harmonic transition-state theory on r2SCAN+rVV10//rev-vdW-DF2 run on *Si3H8 + *Br → *SiH3SiH2SiH2 + *HBr on tetragonal MoSi2(112), Si-terminated, with 6.5 Br/nm² preadsorbed, 1.24 nm² of surface per periodic cell (remark: the same calculation in rev-vdW-DF2 missed its lab check on clean surfaces' barriers; the surface itself rearranges; the layer has a lower arrangement that the search missed; the barrier may be too high, as the path starts above the reactants' lowest state; the layer rearranges into a higher form than its reference, and a lower one may exist) finished: common logarithm of the rate constant of the forward reaction in s⁻¹ per site, at 200 °C and unit coverages = -12.0, common logarithm of the rate constant of the forward reaction in s⁻¹ per site, at 300 °C and unit coverages = -7.9, common logarithm of the rate constant of the forward reaction in s⁻¹ per site, at 400 °C and unit coverages = -4.9
harmonic transition-state theory on RPBE//rev-vdW-DF2 run on reaction CO2* → CO* + O* on Al-terminated D023-ZrAl3(110) finished: log10 of the rate constant of the forward reaction in s⁻¹ at 200 °C = 9.5, log10 of the rate constant of the forward reaction in s⁻¹ at 300 °C = 10.1, log10 of the rate constant of the forward reaction in s⁻¹ at 400 °C = 10.5, log10 of the reverse reaction rate per site in s⁻¹ at unit coverages and 300 °C = -0.8, log10 γ at 300 °C, γ = reaction probability per gas-surface collision = -4.3
harmonic transition-state theory on optB88-vdW//rev-vdW-DF2 run on dissociation of one N(CH3)2 ligand from adsorbed Mo((CH3)3CN)2(N(CH3)2)2, giving Mo((CH3)3CN)2(N(CH3)2)* and N(CH3)2*, on Mo(321) at a CO precoverage of 5.4 nm⁻², 1.67 nm² of surface per periodic cell (remark: the same calculation in rev-vdW-DF2 missed its lab check on clean surfaces' barriers; the barrier may be far too high, as the path may not begin at the reactant's lowest pose; may be too fast, as any rise to the separated fragments isn't counted) finished: log10 of the rate constant of the forward reaction in s⁻¹ at 200 °C = 4.9, log10 of the rate constant of the forward reaction in s⁻¹ at 300 °C = 6.0, log10 of the rate constant of the forward reaction in s⁻¹ at 400 °C = 6.8, log10 of the unblocked reaction probability per gas-surface encounter at 300 °C (no blocking by the layer) = 0.0
harmonic transition-state theory on rev-vdW-DF2 run on reaction Ni(iPr-dad)2* → Ni(CH3CH(CH3)NCHCHNC(CH3)CH3)(iPr-dad)* + H* on Al/Ni-terminated NiAl(110) precovered with 1.8 CH3CH(CH2)CH3 per nm², 1.64 nm² cell, iPr-dad: 1,4-diisopropyl-1,4-diazabutadiene (remark: this method missed its lab check on clean surfaces' barriers; may be too fast, as any rise to the separated fragments isn't counted) finished: log10 of the rate constant of the forward reaction in s⁻¹ at 200 °C = 5.4, log10 of the rate constant of the forward reaction in s⁻¹ at 300 °C = 6.7, log10 of the rate constant of the forward reaction in s⁻¹ at 400 °C = 7.6
harmonic transition-state theory on RPBE//rev-vdW-DF2 run on CHCHO(a) → C2H2(a) + O(a) on the Rh(100) facet finished: log10 of the rate constant of the forward reaction in s⁻¹ at 200 °C = 1.3, log10 of the rate constant of the forward reaction in s⁻¹ at 300 °C = 3.3, log10 of the rate constant of the forward reaction in s⁻¹ at 400 °C = 4.8, log10 of the reverse reaction rate per site in s⁻¹ at unit coverages and 300 °C = -0.2
harmonic transition-state theory on RPBE//rev-vdW-DF2 run on SiH3CH3(ads) → SiH2CH3(ads) + H(ads) over O-precovered (13.4 per nm²) Ru/Si-terminated RuSi(110) of the CsCl type, 0.97 nm² of surface per periodic cell (remark: the surface itself rearranges; the layer rearranges into a lower form than its reference; it may split as it lands; the layer has a lower arrangement that the search missed; counts from the reactant's rearranged layer; the top may be too high, as its layer is in a higher form than the reactant's; may include a further rebuilding of the surface; the barrier may be too low, as DFT didn't follow the whole path; the reactant is unbound in this method, so this means little) finished: log10 of the rate constant of the forward reaction in s⁻¹ at 200 °C = -10.0, log10 of the rate constant of the forward reaction in s⁻¹ at 300 °C = -6.4, log10 of the rate constant of the forward reaction in s⁻¹ at 400 °C = -3.9
harmonic transition-state theory on r2SCAN+rVV10//rev-vdW-DF2 run on Ni(N,N,N',N'-tetramethylethylenediamine)Cl2* + Al(C2H5)2* → Ni(N,N,N',N'-tetramethylethylenediamine)Cl* + Al(C2H5)2Cl* on Al-terminated Ni2Al3(10-11), tmeda: tetramethylethylenediamine (remark: the same calculation in rev-vdW-DF2 missed its lab check on barriers) finished: common logarithm of the rate constant of the forward reaction in s⁻¹ per site, at 200 °C and unit coverages = 4.4, common logarithm of the rate constant of the forward reaction in s⁻¹ per site, at 300 °C and unit coverages = 5.8, common logarithm of the rate constant of the forward reaction in s⁻¹ per site, at 400 °C and unit coverages = 6.7, log10 of the reverse reaction rate per site in s⁻¹ at unit coverages and 300 °C = 2.5
harmonic transition-state theory on optB88-vdW//rev-vdW-DF2 run on the reaction Ir(C2H4)2(Cp)* → Ir(C2H4)(Cp)* + C2H4* on Ir(111) precovered with 1.2 (Cp) per nm², 1.61 nm² cell (remark: the same calculation in rev-vdW-DF2 missed its lab check on clean surfaces' barriers; no saddle was found on the path; may be too fast, as any rise to the separated fragments isn't counted) finished: log10 of the rate constant of the forward reaction in s⁻¹ at 200 °C = -0.2, log10 of the rate constant of the forward reaction in s⁻¹ at 300 °C = 2.7, log10 of the rate constant of the forward reaction in s⁻¹ at 400 °C = 4.7, log10 of the unblocked reaction probability per gas-surface encounter at 300 °C (no blocking by the layer) = -6.1
harmonic transition-state theory on RPBE//rev-vdW-DF2 run on reaction CH3* → CH2* + H* on Si-terminated NiSi2(111) precovered with 5.2 CH3 per nm², 1.15 nm² of surface per periodic cell finished: log10 of the rate constant of the forward reaction in s⁻¹ at 200 °C = -5.0, log10 of the rate constant of the forward reaction in s⁻¹ at 300 °C = -1.9, log10 of the rate constant of the forward reaction in s⁻¹ at 400 °C = 0.2, log10 of the reverse reaction rate per site in s⁻¹ at unit coverages and 300 °C = 6.1
harmonic transition-state theory on rev-vdW-DF2 run on reaction AlH3(N(CH3)3)* → AlH3* + N(CH3)3* on Al-terminated θ-CuAl2(001) precovered with 21.9 Cu per nm², 1.46 nm² of surface per periodic cell (remark: this method missed its lab check on clean surfaces' barriers; the surface itself rearranges; the layer rearranges into a lower form than its reference; an adsorbed state may be short-lived; it may split as it lands; the layer has a lower arrangement that the search missed; counts from the reactant's rearranged layer; the layer is metastable; may be too fast, as any rise to the separated fragments isn't counted) finished: log10 of the rate constant of the forward reaction in s⁻¹ at 200 °C = 5.7, log10 of the rate constant of the forward reaction in s⁻¹ at 300 °C = 7.0, log10 of the rate constant of the forward reaction in s⁻¹ at 400 °C = 8.0
harmonic transition-state theory on rev-vdW-DF2 run on elementary step CH3CH(CH3)OH* ⟶ CH3CH(CH3)O* + H* on a Ru(0001) surface precovered with 2,4-dimethylpentadienyl (C7H11) at 1.3 nm⁻², 1.59 nm² cell, dmpd: 2,4-dimethylpentadienyl (remark: this method missed its lab check on clean surfaces' barriers; may be too fast, as any rise to the separated fragments isn't counted) finished: log10 of the rate constant of the forward reaction in s⁻¹ at 200 °C = 8.8, log10 of the rate constant of the forward reaction in s⁻¹ at 300 °C = 9.5, log10 of the rate constant of the forward reaction in s⁻¹ at 400 °C = 10.0
harmonic transition-state theory on r2SCAN+rVV10//rev-vdW-DF2 run on CH3CH(CH3)NH* → CH3CH(CH3)N* + H* on the Ni/Si-terminated NiSi(010) surface (lattice parameters b < a < c) (remark: the same calculation in rev-vdW-DF2 missed its lab check on barriers) finished: log10 of the rate constant of the forward reaction in s⁻¹ at 200 °C = 2.9, log10 of the rate constant of the forward reaction in s⁻¹ at 300 °C = 4.8, log10 of the rate constant of the forward reaction in s⁻¹ at 400 °C = 6.1, log10 of the reverse reaction rate per site in s⁻¹ at unit coverages and 300 °C = 0.6
harmonic transition-state theory on rev-vdW-DF2 run on reaction acac* → CH3C(O)CHC(CH2)O* + H* on Al/Cu-terminated η2-CuAl(001) (axes b < c < a), acac: acetylacetonate (remark: this method missed its lab check on barriers) finished: log10 of the rate constant of the forward reaction in s⁻¹ at 200 °C = 5.1, log10 of the rate constant of the forward reaction in s⁻¹ at 300 °C = 6.2, log10 of the rate constant of the forward reaction in s⁻¹ at 400 °C = 6.9, log10 of the reverse reaction rate per site in s⁻¹ at unit coverages and 300 °C = 2.8
harmonic transition-state theory on rev-vdW-DF2 run on dissociation of adsorbed SiH3Cl into SiH3* and Cl* on Si-terminated CoSi2(111) bearing 3.4 acetylacetonate per nm², 1.49 nm² cell, acac: acetylacetonate (remark: this method missed its lab check on clean surfaces' barriers; the layer has a lower arrangement that the search missed; the surface itself rearranges; the layer rearranges into a higher form than its reference, and a lower one may exist; only an estimate, as no saddle converged) finished: log10 of the rate constant of the forward reaction in s⁻¹ at 200 °C = 4.2, log10 of the rate constant of the forward reaction in s⁻¹ at 300 °C = 5.3, log10 of the rate constant of the forward reaction in s⁻¹ at 400 °C = 6.1, log10 of the unblocked reaction probability per gas-surface encounter at 300 °C (no blocking by the layer) = -7.9
harmonic transition-state theory on r2SCAN+rVV10//rev-vdW-DF2 run on the reaction SiH3CH3* → SiH2CH3* + H* on Si-terminated tetragonal WSi2(112) precovered with 12.9 O per nm², 1.24 nm² cell (remark: the same calculation in rev-vdW-DF2 missed its lab check on clean surfaces' barriers; the surface itself rearranges; may include a further rebuilding of the surface) finished: log10 of the rate constant of the forward reaction in s⁻¹ at 200 °C = -1.6, log10 of the rate constant of the forward reaction in s⁻¹ at 300 °C = 0.8, log10 of the rate constant of the forward reaction in s⁻¹ at 400 °C = 2.5, log10 of the reverse reaction rate per site in s⁻¹ at unit coverages and 300 °C = -0.8, log10 of the unblocked reaction probability per gas-surface encounter at 300 °C (no blocking by the layer) = -9.8
harmonic transition-state theory on rev-vdW-DF2 run on dissociation of Si3H8* into SiH3SiHSiH3* and H* on the Si-terminated TaSi2(10-12) surface precovered with 11.8 Si atoms/nm², 1.53 nm² of surface per periodic cell (remark: this method missed its lab check on clean surfaces' barriers) finished: log10 of the rate constant of the forward reaction in s⁻¹ at 200 °C = 7.1, log10 of the rate constant of the forward reaction in s⁻¹ at 300 °C = 8.0, log10 of the rate constant of the forward reaction in s⁻¹ at 400 °C = 8.5, log10 of the reverse reaction rate per site in s⁻¹ at unit coverages and 300 °C = -1.9, log10 γ at 300 °C, γ = reaction probability per gas-surface collision = -3.2
harmonic transition-state theory on optB88-vdW//rev-vdW-DF2 run on CH3CHOH(a) → CH3CHO(a) + H(a) on the Ni(111) facet (remark: the same calculation in rev-vdW-DF2 missed its lab check on barriers) finished: log10 of the rate constant of the forward reaction in s⁻¹ at 200 °C = 7.6, log10 of the rate constant of the forward reaction in s⁻¹ at 300 °C = 8.6, log10 of the rate constant of the forward reaction in s⁻¹ at 400 °C = 9.3, log10 of the reverse reaction rate per site in s⁻¹ at unit coverages and 300 °C = 3.7
harmonic transition-state theory on RPBE//rev-vdW-DF2 run on Ta(CH3)Cl* + NH* formation from Ta(CH3)(NH)Cl* on the (10-11) plane of ε-TaN with a terminating N layer (remark: the saddle has no imaginary mode on a rigid slab) finished: log10 of the rate constant of the forward reaction in s⁻¹ at 200 °C = 1.9, log10 of the rate constant of the forward reaction in s⁻¹ at 300 °C = 3.7, log10 of the rate constant of the forward reaction in s⁻¹ at 400 °C = 5.0, log10 of the reverse reaction rate per site in s⁻¹ at unit coverages and 300 °C = 7.6
harmonic transition-state theory on RPBE//rev-vdW-DF2 run on the reaction PF2* → PF* + F* on Si-terminated Mo5Si3(110) finished: log10 of the rate constant of the forward reaction in s⁻¹ at 200 °C = 2.9, log10 of the rate constant of the forward reaction in s⁻¹ at 300 °C = 4.6, log10 of the rate constant of the forward reaction in s⁻¹ at 400 °C = 5.8, log10 of the reverse reaction rate per site in s⁻¹ at unit coverages and 300 °C = 3.7
harmonic transition-state theory on rev-vdW-DF2 run on the reaction TiCl4* → TiCl3* + Cl* on Al-terminated γ-TiAl(110) precovered with 8.8 Cl per nm², 1.37 nm² cell (remark: this method missed its lab check on clean surfaces' barriers; the surface itself rearranges; the layer has a lower arrangement that the search missed; the layer rearranges into a higher form than its reference, and a lower one may exist; the search may have missed a lower arrangement of the layer; may include a further rebuilding of the surface; the layer is metastable; only an estimate, as no saddle converged; may be too fast, as any rise to the separated fragments isn't counted) finished: log10 of the rate constant of the forward reaction in s⁻¹ at 200 °C = -15.5, log10 of the rate constant of the forward reaction in s⁻¹ at 300 °C = -10.8, log10 of the rate constant of the forward reaction in s⁻¹ at 400 °C = -7.6
harmonic transition-state theory on r2SCAN+rVV10//rev-vdW-DF2 run on Hf(NH)I4(ad) → Hf(HI)NI3(ad) on HfN(100) (Hf/N-terminated) (remark: the same calculation in rev-vdW-DF2 missed its lab check on barriers; the path's real top is probably higher; only an estimate, as no saddle converged) finished: log10 of the rate constant of the forward reaction in s⁻¹ at 200 °C = -8.8, log10 of the rate constant of the forward reaction in s⁻¹ at 300 °C = -4.9, log10 of the rate constant of the forward reaction in s⁻¹ at 400 °C = -2.1, log10 of the reverse rate constant in s⁻¹ at 300 °C = 12.8
harmonic transition-state theory on RPBE//rev-vdW-DF2 run on elementary step *CH2 → *CH + *H over Sc/Si-terminated ScSi(010) (lattice parameters ordered c < a < b) finished: log10 of the rate constant of the forward reaction in s⁻¹ at 200 °C = 3.5, log10 of the rate constant of the forward reaction in s⁻¹ at 300 °C = 5.2, log10 of the rate constant of the forward reaction in s⁻¹ at 400 °C = 6.3, log10 of the reverse reaction rate per site in s⁻¹ at unit coverages and 300 °C = 2.9
harmonic transition-state theory on rev-vdW-DF2 run on reaction Ti(N(CH3)2)3(Cp)* → Ti(CH3NCH2)(N(CH3)2)2(Cp)* + H* on Si-terminated C54-TiSi2(111) precovered with 2.8 (Cp) per nm², 1.82 nm² of surface per periodic cell (remark: this method missed its lab check on clean surfaces' barriers; may be too fast, as any rise to the separated fragments isn't counted) finished: log10 of the rate constant of the forward reaction in s⁻¹ at 200 °C = 1.8, log10 of the rate constant of the forward reaction in s⁻¹ at 300 °C = 3.5, log10 of the rate constant of the forward reaction in s⁻¹ at 400 °C = 4.6, log10 of the unblocked reaction probability per gas-surface encounter at 300 °C (no blocking by the layer) = -9.1
harmonic transition-state theory on optB88-vdW//rev-vdW-DF2 run on reaction SiH3Cl* → SiH2Cl* + H* on Si-terminated MnP-type RhSi(011) (axes b < a < c) precovered with 15.2 F per nm², 1.58 nm² of surface per periodic cell (remark: the same calculation in rev-vdW-DF2 missed its lab check on clean surfaces' barriers; the surface itself rearranges; the layer rearranges into a lower form than its reference; an adsorbed state may be short-lived; the layer has a lower arrangement that the search missed; counts from the reactant's rearranged layer; the top may be too high, as its layer is in a higher form than the reactant's; may include a further rebuilding of the surface; the layer is metastable; a lower path, on which other bonds change too, may exist; only an estimate, as no saddle converged; may be too fast, as any rise to the separated fragments isn't counted; a reactant or product has no intact minimum) finished: log10 of the rate constant of the forward reaction in s⁻¹ at 200 °C = -12.1, log10 of the rate constant of the forward reaction in s⁻¹ at 300 °C = -8.3, log10 of the rate constant of the forward reaction in s⁻¹ at 400 °C = -5.6